Simulation summary

[LC-ωPBE-D3(BJ)/SMD//B3LYP-D4] Si–Ge bond oxidation in SiF₃-Ge(SiH₃)₃ (SiGe cluster model) by aqueous H₂O₂, 3 more waters included explicitly, 1 mol dm⁻³ etchant, oxidation proceeds stepwise (remark: this method missed its lab check; ωB97M-V's barriers for Ge and SiGe are far above those from measured etch rates): Gibbs free energy barrier at 25 °C (largest rise from the reactants or any preceding minimum) = 74.1 kJ/mol, log10(k_Eyring/s⁻¹) per bond at 25 °C with 1 mol/L etchant = -0.2
[LAK on r²SCAN geometries] amorphous phase of In-Ga-Zn-O with 1:3:2 cation stoichiometry, Zn atom (bonded to 4 O; 3.73 Å from the defect) at interstitial H (charge +1; as a hydroxyl; nearest metals Ga at 2.4 Å, Ga at 2.5 Å, Ga at 2.5 Å, Zn at 2.6 Å and In at 3.1 Å) (remark: such values missed their lab check; a learned potential made the glass): nuclear quadrupole coupling constant C_Q of ⁶⁷Zn = -22.1 MHz
[LAK on r²SCAN geometries] amorphous indium gallium oxide with an atomic In:Ga ratio of 2:1, Ga atom (neighbours O at 1.84, 1.89, 1.99, 2.02, 2.11 and 2.24 Å; nearest metal Ga at 2.90 Å; 2.59 Å from the defect) at interstitial H (charge +1; as a hydroxyl; nearest metals Ga at 2.6 Å, In at 2.7 Å, In at 2.8 Å, In at 2.8 Å and Ga at 3.1 Å) (remark: such values missed their lab check; a learned potential made the glass): ⁷¹Ga C_Q = 20.4 MHz, quadrupolar asymmetry = 0.65
[LAK ΔSCF on r²SCAN geometries] amorphous phase of In-Ga-Zn-O with 3:1:1 cation stoichiometry, O atom (neighbours Zn at 1.88 Å (which has 4 O), In at 2.10 Å (5 O), In at 2.14 Å (6 O); 2.38 Å from the defect) at an O vacancy with one H 3.4 Å away (charge -1; as H on metal; the missing O was bonded to 2 In, 1 Ga and 1 Zn; the metals nearest to the vacant site are In at 1.9 Å, In at 1.9 Å, In at 2.5 Å, Zn at 2.5 Å and Ga at 3.3 Å) (remark: not checked against measurements; a learned potential made the glass; metals trap two of the electrons, and in HSE06 such forms are almost never as stable as charge +1; without the cell's charged background, about 0.2 eV higher per unit of positive charge): O 1s binding energy relative to the average for oxygen in the defect-free film = -1.53 eV
[r2SCAN] monoclinic ZrO2 (space group P21/c), vanadium (V, which isn't a vacancy) on Zr's site, net spin 1 μB at charge 0 and 2 μB at charge -1 (remark: such values missed their lab check): 0 K emission peak width (FWHM) for capture of a CBM electron by the 0 charge state = 0.58 eV
[PBEsol on HSE06 geometries] β-trisilicon tetranitride, Ir atom occupying a Si lattice site (IrSi), charge 0, spin 1/2, about Cs symmetry, nucleus: Si with 4 N at 1.71 to 1.72 Å, 3.14 Å from the atom with the most spin (remark: the isotropic part lacks core polarization): Fermi-contact hyperfine coupling a for silicon-29 = -13.5 MHz, silicon-29 dipolar hyperfine coupling constant (A∥ − A_iso)/2 = -1.68 MHz
[ωB97M-V//ωB97X-D3(BJ)] the gas-phase abstraction Hf(CH3O)4 + Cl → Hf(CH3O)3(HCHO) + HCl (remark: this method missed its lab check on transition metals' reaction enthalpies): enthalpy of reaction at 298 K = -39.0 kJ/mol, ΔG of reaction at 100 °C and 1 bar = -61.3 kJ/mol, ΔG of reaction at 200 °C and 1 bar = -67.7 kJ/mol, ΔG of reaction at 300 °C and 1 bar = -74.3 kJ/mol, ΔG of reaction at 400 °C and 1 bar = -81.0 kJ/mol
[r²SCAN+rVV10] antipolar o-Hf₀.₅Zr₀.₅O₂ (010) film (Pbca, freestanding, 6 cation layers thick), indices in the a, b, c = 10.0, 5.2, 5.1 Å setting, Hf/Zr alternating plane by plane, after adsorption of 2 HF per side per 51 Å² cell (remark: not checked against measurements; the bare film is only metastable; sensitive to the arrangement of H): ionization potential change ΔI compared with the bare slab (bulk valence band top to vacuum level, both faces averaged) = -0.87 eV
[PBEsol on HSE06 geometries] m-hafnium dioxide, H interstitial next to a Nb atom occupying a Hf lattice site (Hᵢ–Nb_Hf), charge +1, spin 1/2, about C1 symmetry, nucleus: Hf with 7 O at 2.04 to 2.24 Å, 3.41 Å from the atom with the most spin (remark: hardly checked against measurements for such a metal; the isotropic part lacks core polarization): isotropic component of the ¹⁷⁷Hf hyperfine tensor = 9.85 MHz, ¹⁷⁷Hf anisotropic hyperfine parameter b (A∥ = a + 2b) = 0.29 MHz
[HISS] nitrogen on the oxygen site near the interface of a-Al₂O₃ on a-InGa₃Zn₂O₈, 5.2 Å into the amorphous Al2O3 from interface 1, at a site bonded to 4 Al, Fermi level at the VBM of amorphous InGa3Zn2O8, against N2 molecules and O2 molecules (remark: one site in one model; not checked against measurements): E_form(q = 0) = 5.35 eV, E_form(q = -1) = 8.25 eV
[harmonic transition-state theory on optB88-vdW//rev-vdW-DF2] reaction Al(C2H5)2(Cp)* → Al(C₂H₅)₂* + (Cp)* on Al/Ru-terminated RuAl(110) (remark: the same calculation in rev-vdW-DF2 missed its lab check on barriers; an adsorbate's ring lies on the surface, and has nearly left its metal): log10 of the rate constant of the forward reaction in s⁻¹ at 200 °C = 11.3, log10 of the rate constant of the forward reaction in s⁻¹ at 300 °C = 11.8, log10 of the rate constant of the forward reaction in s⁻¹ at 400 °C = 12.1
[binary-encounter-Bethe (BEB) theory on G0W0 levels//ωB97X-D3(BJ)] gaseous MgBr(OH), name: bromo(hydroxo)magnesium (remark: not checked against measurements): k_iz (Maxwellian, T_e = 2 eV) = 3e-16 m³/s, k_iz (Maxwellian, T_e = 3 eV) = 2.5e-15 m³/s, k_iz (Maxwellian, T_e = 5 eV) = 1.5e-14 m³/s, k_iz (Maxwellian, T_e = 10 eV) = 7.3e-14 m³/s
[HSE06] CdI2-type hafnium disulphide, Pd atom occupying a Hf lattice site (PdHf) (remark: a lower state may be missing): zero-phonon line (ZPL) for hole capture at q = -1 = 1.19 eV, lattice relaxation energy for hole capture by the -1 charge state = 0.65 eV, ⟨ħω⟩ (h⁺ capture, initial q = -1) = 26 meV, lower-bound estimate of the Huang–Rhys parameter S for hole trapping in charge state -1 = 24.8, classical activation energy for non-radiative capture of a hole by the defect with charge -1 = 0.11 eV, peak emission energy E_em for hole capture at charge -1 (if radiative) = 0.54 eV
[r2SCAN] titanium disilicide (space group Cmcm, orthorhombic), Pt diffusion via vacancies, substituting for Si, with an Si vacancy partner, cell setting a < c < b (remark: this method missed its lab check): Q at fixed vacancy concentration = 1.59 eV
[r²SCAN with half a core hole] amorphous gallium zinc oxide with an atomic Ga:Zn ratio of 1:2, O atom (neighbours Zn at 1.95 Å (which has 3 O), Zn at 1.96 Å (4 O), Zn at 1.98 Å (5 O), Zn at 1.99 Å (4 O); 2.65 Å from the defect) at an O vacancy (charge 0; the missing O was bonded to 1 Ga and 3 Zn; nearest metals Zn at 1.4 Å, Ga at 1.7 Å, Zn at 1.9 Å, Zn at 2.4 Å and Zn at 3.4 Å), broadened by 1 eV, energy scale aligned to the experimental peak of ZnO (remark: such values missed their lab check; a learned potential made the glass): O K-edge absorption onset at a cross section of 0.25 Mb = 531.80 eV, O K-edge XAS centroid (528–548 eV) = 539.06 eV, oxygen K-edge absorption peak energy (1st of 3 peaks) = 534.3 eV, position of the 2nd of 3 oxygen K-edge absorption peaks = 537.9 eV, oxygen K-edge NEXAFS peak position (3rd peak out of 3) = 543.5 eV
[ωB97M-V//r²SCAN+rVV10] hydroxyl-terminated β-Ga₂O₃(010), 5.8 terminal OH and 5.8 bridging OH per nm², reaction O-Sn(OMe)3* + H2O → O-Sn(OH)(OMe)2* + MeOH (co-reactant's ligand exchange; following O-H* + Sn(OMe)4 → O-Sn(OMe)3* + MeOH; the grafted Sn is bonded to two O and one OH of the surface), 1.37 nm² slab cell (remark: r2SCAN+rVV10 missed its lab check on barriers): activation barrier from the adsorbed state = 1.26 eV, saddle-point energy relative to the separated reactants = 0.60 eV, reverse barrier from the adsorbed products = 1.00 eV
[RPBE at r²SCAN's lattice] wurtzite GaN (space group P63mc), Sn on Ga's site next to interstitial F, charge +1, C1 symmetry: d_min(F–Ga) at the defect = 1.926 Å
[DD-RSH-CAM] 3R-molybdenum(IV) sulfide (space group R3m, rhombohedral), Cr atom occupying a Mo lattice site (CrMo) (remark: less sure for a partly filled d or f shell; a charge may not be stable; this method missed its lab check): (-2/-1) charge transition level below the CBM = 0.15 eV
[PBEsol on r²SCAN geometries] Al3 Ru2 (space group I4/mmm, tetragonal), Ti diffusion via vacancies, on the Al sublattice, in a pair with one Al vacancy (remark: the same calculation in r2SCAN missed its lab check; a lower, disordered structure isn't counted; an upper bound): Q at fixed vacancy concentration = 0.91 eV
[r²SCAN+rVV10//rev-vdW-DF2] reaction Ni(tmeda)Cl₂* + Al(C₂H₅)₃* → Ni(tmeda)Cl* + Al(C₂H₅)₃Cl* on Al-terminated NiAl(100), tmeda: tetramethylethylenediamine (remark: the same calculation in rev-vdW-DF2 missed its lab check; the barrier may be far too high, as the path may not begin at the reactant's lowest pose): energy barrier measured from the isolated adsorbed reactants = 0.93 eV
[r²SCAN + T-matrix and Boltzmann transport] B4 zinc(II) oxide, Na interstitial (Naᵢ), 1E20 defects/cc, defect charge +1, free-carrier scattering off (remark: this method missed its lab check on dopants that give free carriers; the defect's scattering is probably a little low): κ_L (⊥ c, 300 K) = 32.3 W m-1 K-1, κ_L ∥ c at 300 K = 36.1 W m-1 K-1
[r²SCAN+rVV10] amorphous InGaZnO₄ with 6.9 OH/nm², band of the Si-Cl stretch of Cl bonded to Si (mixed with the skeletal bend at Si bonded to Cl, two O and Si; the lower in wavenumber of 2 such; one mode per cell) at the reacting site after the step O-H* + O-Si(SiCl3)Cl2* → (O)2Si(SiCl3)Cl* + HCl (earlier: Si2Cl6 binds at O-H and loses Cl as HCl; SiCl3 = trichlorosilyl), lateral cell size 1.2 nm² (remark: such values missed their lab check in r2SCAN+rVV10; one small patch, and a learned potential made the glass; the product may have lower forms): harmonic wavenumber = 456 cm-1, harmonic wavenumber with deuterium substituted for hydrogen = 459 cm-1
[r²SCAN+rVV10] layered hexagonal (held flat) AlN with Ca on 8.33% of the cation sites and Hf on 8.33% of the cation sites, clamped to the wurtzite phase's (0001) plane at 0% biaxial strain, one quasi-random Al40Ca4Hf4N48 cell: mean Bader net atomic charge on aluminum = 2.52 e, mean Bader net atomic charge on calcium = 1.35 e, mean Bader net atomic charge on hafnium = 2.34 e, mean Bader net atomic charge on nitrogen = -2.40 e
[ωB97X-D3(BJ)] gas-phase abstraction Cu(P(CH3)3)(acac) + OH → Cu(CH3C(O)CHC(CH2)O)(P(CH3)3) + H2O, acac: acetylacetonate: S(TS) − S(separated reactants) at 298 K and 1 bar on the doublet spin surface = -141.1 J/(mol K), zero-point energy correction to the activation enthalpy from separated reactants (doublet pathway) = -4.8 kJ/mol